## hydroxylated monoclinic HfO2(-111) surface (2.3 terminal OH/nm², 2.3 bridging OH/nm²), C atom (bonded to 3 H and B; one of 2 alike) of intact adsorbed BMe3, coverage = 0.76/nm2
r2SCAN ΔSCF on r2SCAN+rVV10 geometries results
remark: its lab check passed, but had no case like this
C 1s binding energy (referenced to the vacuum level of the adsorbate-free surface, calibrated to one measured line): 287.92 eV